Computed values

We ran DFT (r2SCAN) on a beryllium–vacancy defect pair (BeAl–VN) in wurtzite aluminum nitride (charge 0, Cs symmetry, atom: the defect's Be, with 3 N as neighbours) and found that its on-site force constant (stiffest axis, with all other atoms held) is 14.4 eV/Å², its on-site force constant (middle axis, with all other atoms held) is 13.8 eV/Å² and its on-site force constant (softest axis, with all other atoms held) is 7.97 eV/Å².